Calculated properties

[HSE06] HfMg₂O₄ (Fd3̄m): calculated lowest direct bandgap = 6.29 eV
[r2SCAN linear response, mean field] infinite-layer FeSrO₂: mean-field T_N from linear-response exchange constants = 627 K
[r2SCAN+rVV10] Mn₂CsAsPo (Cmcm): ΔHf = -0.7 eV atom⁻¹
[HSE06] AuTlI₂ (C2/m): calculated lowest direct bandgap = 3.34 eV, density = 5.97 g/cm^3